DFT results

Task: estimate the RPBE+D4 result for Sb-on-Si substitution at the coincidence heterointerface of Pnma NiSi(010) and bilayer graphene (BLG) (one solute atom per 1.13 nm², matched at 4:21 surface cells, rotated by 12.6°, graphene strained by 2.4% and 1%) (remark: not checked against measurements; an idealized interface, with no sites tried inside the graphene).
Answer: min E<sub>seg</sub> vs. substitutional solute in bulk NiSi (E<sub>seg</sub> < 0: segregation favored) -2.40 eV

Q: What does RPBE give for Co-for-Si substitution at the (011) twin interface in MnP-type NiSi (one solute atom per 0.66 nm²) (remark: not checked against measurements)?
A: The min E<sub>seg</sub> vs. substitutional solute in bulk NiSi (E<sub>seg</sub> < 0: segregation favored) is 0.12 eV.